HSE06 gives Co5PdNi6 in Cmmm a D(E) averaged from about 0.4 eV below to about 0.4 eV above E_F of 0.299 states/eV per atom, a DOS spin polarization near E_F of -34.23 % and a maximum atom-resolved spin moment of 2.232 μ_B.
PBEsol predicts that a neutral N interstitial in TiNb3C3 in R3m (28-atom cell) has a D(E) averaged from about 0.4 eV below to about 0.4 eV above E_F of 0.341 states/eV per atom.
PET-OMat-S (machine-learned potential) predicts that Ca2NiC2 in P-3m1 has an enthalpy of formation of -0.2 eV per atom.
PBEsol gives KInBr3 in R3 an enthalpy of formation of -1.3 eV per atom.
r²SCAN+rVV10 predicts that a neutral N vacancy (V_N) (next to 3 Ta and 3 W) in Ta2WCN2 in P3m1 (24-atom supercell, elemental reference states) has an E_form of 4.9 eV.
PBEsol predicts that a (110) film of Nb8Pt (about 14 Å thick, with Ta for the outermost Nb) has a workfunction of 4.8 eV.
HSE06 gives the (10-10) WNi3 surface in P63/mmc (film 8.7 angstroms in thickness) a workfunction of 4.8 eV.
PBEsol gives CsRb2Ag3Bi2 in R-3m a directional harmonic mean hole mass ⟨1/m_h*⟩⁻¹ of 0.518 mₑ, a Hill-averaged shear modulus G_H of 9.29 GPa, a Young's modulus (Voigt–Reuss–Hill average) of 23.82 GPa, an elastic modulus C11 of 30.11 GPa, an elastic modulus C12 of 11.79 GPa and an elastic modulus C13 of 12.07 GPa.
r2SCAN predicts that a neutral Rh antisite on the Sn site (Rh_Sn) in Rh3Sn in P63/mmc (supercell of 24 atoms) has a mean radial shift ⟨Δr⟩ of the defect's first neighbours (negative if inward) of -0.045 angstrom and a displacement d_max of the most displaced host atom of 0.065 angstrom.
HSE06 predicts that Al substituting for Ni (site 5 of 5) in VNi12Sb3 in P4/mmm (8.33% Al) has a D(E) averaged from about 0.4 eV below to about 0.4 eV above E_F of 0.379 states/eV per atom.
HSE06+D3(BJ) gives a substitutional Pb impurity at the vanadium site (Pb_V) in VCl2I in Amm2 (sublattice concentration 1/8) a net magnetic moment of the simulation cell (spin only) of 13 μ_B and a maximum atom-resolved spin moment of 1.877 μ_B.
PBEsol gives the (010) surface of BaCu2P4 in Fddd (5.0 Å film) an electron affinity χ of 3.3 eV.